Calculated properties

CO₂(a) → CO(a) + O(a) on the Rh(211) surface with a preadsorbed oxygen density of 15.0 atoms/nm², 1.07 nm² cell
functional: optB88-vdW//rev-vdW-DF2
remark: the same calculation in rev-vdW-DF2 missed its lab check on clean surfaces' barriers; the barrier may be too high, as the path starts above the reactants' lowest state; the layer rearranges into a higher form than its reference, and a lower one may exist; the search may have missed a lower arrangement of the layer; it binds differently on the clean surface
transition-state destabilization relative to the clean surface, both energies referenced to the gas (positive = less stable): 2.37 eV

SiO₂ with an underlying Si₃N₄ layer, Si dangling bond (backed by three N) (charge -1; 6.9 Å into the amorphous Si3N4 from the interface; nearest its centre are Si at 0.0 Å, N at 1.8 Å and N at 1.9 Å) in a stack
functional: PBEsol on HSE06 geometries
remark: atoms' shifts narrowly missed their lab check; one small model of the interface
N 1s ΔBE due to the defect (initial state, single atom, r = 3.3 Å from the defect centre): -0.60 eV
Si 2p ΔBE due to the defect (initial state, single atom, r = 3.4 Å from the defect centre): -0.39 eV
Si 2p ΔBE due to the defect (initial state, single atom, r = 3.5 Å from the defect centre): -0.41 eV
mean initial-state N 1s core-electron binding energy shift (ΔCEBE) induced by the defect on 2 atoms lying 3.6 Å from its centre: -0.45 eV

gaseous GeH2Et2⁺, doublet, cation of: diethylgermane
functional: ωB97X-D3(BJ)
H–Ge–H angle: 115 °

amorphous indium zinc oxide with an atomic In:Zn ratio of 1:2, H atom (neighbours Zn at 1.64 Å (which has 3 O), In at 2.10 Å (4 O); nearest O at 2.50 and 2.54 Å) with the most spin in its sphere at an O vacancy holding two H (charge +1; as two H on metals; the missing O was bonded to 1 In and 3 Zn; nearest metals Zn at 1.7 Å, In at 1.9 Å, Zn at 2.2 Å, Zn at 2.7 Å and In at 3.2 Å)
functional: HSE06 on r2SCAN geometries
remark: a learned potential made the glass; this form is never the stable one in HSE06
isotropic hyperfine coupling a_iso(¹H): 618 MHz
¹H hyperfine interaction along the principal axis of weakest coupling: 617 MHz
principal hyperfine parameter A_ii of ¹H (second largest in magnitude): 618 MHz
largest-magnitude principal value of the ¹H hyperfine tensor: 618 MHz

In₄AsP₃ in P4̄3m, cubic, N-for-P substitution (N_P), an ordered alloy, with the pure elements as reservoirs
functional: hybrid DFT (HSE06)
remark: not checked against measurements
formation energy ΔE_f with the Fermi level at the center of the bandgap: 1.73 eV
preferred defect charge q with the electron chemical potential at mid-gap: 0.00 e
defect formation energy of the 0 charge state for E_F at the valence band edge: 1.73 eV

B-tantalum pentoxide, F-for-O substitution (F_O), on the 8f site with 2 Ta neighbours at a mean 1.92 Å
functional: hybrid DFT (HSE06)
remark: a further charge may be stable; this method missed its lab check
most positive thermodynamically stable charge state: 1 e
lowest stable net charge: 0.00 e

MgO in Fm-3m, vacancy of Mg next to a vacancy of Mg, charge -2, spin 1, about D2h symmetry
functional: r2SCAN on HSE06 geometries
net unpaired spin on all magnesium atoms combined: -0.02 electrons
net unpaired spin on all oxygen atoms combined: 2.02 electrons

gas-phase reaction SiMe3 → SiMe2 + Me
functional: PBE0-D3(BJ)
Si-C internuclear distance to the outgoing ligand in the undissociated reactant: 1.879 Å
total Wiberg-Mayer bond index to the leaving ligand: 0.93
relaxed stretching force constant of the bond being broken: 273 N/m
q_Bader(LG), reactant (LG = leaving group): -0.70 e
D_e (frozen fragment geometries): 348 kJ mol⁻¹

gas-phase abstraction Ir(MeCp)(chd) + CH3 → Ir(cyclo[CH2CHCHCHCHCH])(MeCp) + CH4, chd: 1,3-cyclohexadiene
functional: ωB97M-V//ωB97X-D3(BJ)
Eckart tunnelling correction κ for the highest-energy TS at 100 °C: 6.4
Eckart tunnelling correction κ for the highest-energy TS at 200 °C: 3
Eckart tunnelling correction κ for the highest-energy TS at 300 °C: 2.1
Eckart tunnelling correction κ for the highest-energy TS at 400 °C: 1.7

amorphous HfO2 with 6.7 OH per nm², Cl atom (bonded to Hf of the surface; accepting an H bond from O) of reacted SOCl2 (split into ClO2S (with O from the slab, on Hf) and Cl (on Hf)), coverage 0.84 per nm²
functional: r2SCAN on r2SCAN+rVV10 geometries
remark: one small patch, and a learned potential made the glass; other products may be lower
ground-state q_Bader(Cl): -0.71 e
net Bader charge of the core-ionized chlorine atom, core-hole charge included: 0.01 e
increase in the adsorbate's Bader electron population with the core hole (an overestimate of the charge transfer): 0.21

TiN (titanium nitride), W-for-Ti substitution (W_Ti)
functional: RPBE
remark: not checked against measurements
diagonal component of the isotropic elastic dipole tensor, P_11 = P_22 = P_33 (positive for lattice expansion): 1.8 eV

gaseous Pt(CO)3(PH3)⁺, doublet, cation of: tricarbonyl(phosphine)platinum
functional: ωB97X-D3(BJ)
shortest center-to-ligand Pt-C distance: 1.989 Å
maximum Pt–C distance (central atom to ligand): 2.029 Å
Pt–P separation: 2.347 Å
smallest C–Pt–C valence angle: 95 °
max. bond angle C-Pt-C: 152 °
smallest C–Pt–P valence angle: 93 °

monoclinic P21/c HfO₂ with 6.25% cation-site Sc doping and 1.56% of O sites vacant for charge compensation, clamped to the polar phase's (111) plane at -1% biaxial strain, in its own lowest orientation, one quasi-random Hf30Sc2O63 cell
functional: DFT (PBEsol)
remark: not checked against measurements; the monoclinic phase is strongly distorted
one third of the trace of the static dielectric tensor at fixed strain: 22.0
static relative permittivity perpendicular to the film, strain fixed, long axis ~55° and twofold axis ~55° from the normal, normal in its acute angle: 21.2
mean electronic dielectric constant: 4.91
lowest principal clamped static permittivity ε^S: 15.8
middle principal static relative permittivity at fixed strain: 21.4
largest eigenvalue of the static dielectric tensor at fixed strain: 29.0

the gas-phase reaction Al(Me-amd)(CH3)2 → Al(CH3)2 + Me-amd, Me-amd: N,N'-dimethylacetamidinate
functional: optB88-vdW//PBE0-D3(BJ)
remark: not checked against measurements
molar enthalpy of reaction at 298 K: 469.1 kJ mol⁻¹

planar-constrained hexagonal h-AlN with 16.7% of the cations replaced by Lu, clamped to the wurtzite phase's (0001) plane at -1% biaxial strain, one quasi-random Al40Lu8N48 cell
functional: HSE06 on r2SCAN+rVV10 geometries
remark: not checked against measurements
energy above the wurtzite film: 460.1 meV per formula unit

the aqueous cleavage of the Ge-Ge bond of GeHF2-GeH3 (a cluster model of germanium) by HF, 3 further explicit waters, etchant at 1 mol/L, associative path
functional: B3LYP-D4/C-PCM
remark: this method missed its lab check; the vibrations don't confirm a saddle; ωB97M-V's barriers for Ge and SiGe are far above those from measured etch rates
ΔG at 25 °C from the lower to the upper of the two points defining the ωB97M-V barrier: 186.6 kJ mol⁻¹